monoclinic HgMg2Se3(010) surface (space group Cc), 19.1 Å slab
functional: DFT (LDA)
ionization energy: 6.08 eV

trigonal B4P3As(11-20) surface (space group P3m1), 4.8 Å slab
functional: optPBE-vdW
ionization energy: 5.89 eV

CdCa2O3, (001)-oriented film, ~10 Å thick ({110} of the parent cubic lattice)
functional: DFT-PBEsol
ionization energy: 3.51 eV

Ca2PF (space group Pmmn), (010) surface, 4.2 Å film
functional: DFT (LDA)
ionization energy: 2.30 eV